Simulation summary

We ran r²SCAN on Ti impurity at the Sigma 3 (111) symmetric tilt boundary about [1-10] in bcc W (solute replacing W at 2.0 Å from the GB plane, coverage of 1 atom per 0.70 nm²) (remark: this method missed its lab check) and found that its energy of the segregated solute minus that of the solute on a substitutional site in bulk W is 0.10 eV.
When fluorine at the coincidence-lattice interface between the (001) faces of W and TiN (areal solute density 1/0.80 nm⁻², commensurate 8:9 surface cells, θ = 45°, ε(TiN) = -0.2%, -0.2%) is calculated with r²SCAN (remark: not checked against measurements; an idealized interface, with no sites tried inside the TiN), the impurity segregation energy from substitutional solution in bulk tungsten, energetically most favourable site (negative if bound) is -5.17 eV.